Computed values

r²SCAN predicts that an O atom (bonded to 2 In and 1 Zn; 3.22 Å from the defect) at interstitial H (charge -1; as H on metal; nearest metals In at 1.8 Å, Zn at 2.0 Å, Zn at 2.5 Å, Ga at 3.2 Å and Zn at 3.2 Å) in amorphous phase of InGaZnO<sub>4</sub> (270 K/ps quench) (remark: such values missed their lab check; a learned potential made the glass; usually not the lowest form at this charge; includes a lasting rearrangement of the glass) has a C_Q(¹⁷O) of 4.49 MHz and an EFG asymmetry parameter η of 0.65.